Computed values

Formula	Space group	Method	Maximum absolute local orbital moment [Bohr magnetons]
V$_2$Se$_3$	R-3, No. 148	PBEsol+SOC	0.025
PuPt3	Pm-3m	r2SCAN+SOC	1.557